First-principles data

Q: What does r²SCAN+rVV10 give for RbCdScSe3 [P21/m]?
A: The average Rb Bader charge is 0.82 e, the average Cd Bader charge is 0.66 e, the average Sc Bader charge is 1.81 e and the average Se Bader charge is -1.10 e.